Computed values

| Formula | Case | Theory | Remark | Calculated band gap (counting any defect levels) [eV] |
|---|---|---|---|---|
| ZrO2:(Si,Ti) in the polar Pca2₁ phase, on 3.12% and 3.12% of cation sites respectively | stress-free, one quasi-random Zr30SiTiO64 cell | HSE06 | not checked against measurements; the polar phase is strongly distorted | 5.0 |